At the PBE level, orthorhombic ordered Si$_{0.5}$Ge$_{0.5}$ [Pmma] shows a bulk modulus B of 75 GPa.